Calculated properties

GePb2Se4 in P2_1/m, No. 11 / DFT-r2SCAN / formation energy: -0.49 eV per atom
C6Cl2N4S2 in P2_1/c, No. 14, at a pressure of 6 GPa / HSE06+D3 / calculated band gap: 1.31 eV
TiVSTe3 in P3m1 / r2SCAN+rVV10 / density of states within about 0.2 eV of the Fermi level: 0.574 states/eV per atom / spin polarisation near the Fermi level: 52.18 % / largest spin moment on one atom: 1.724 μB
CaIn2As (calcium indium arsenide) in P4/mmm, No. 123 / DFT-HSE06 (remark: without LO-TO splitting) / highest zone-center phonon: 178 cm⁻¹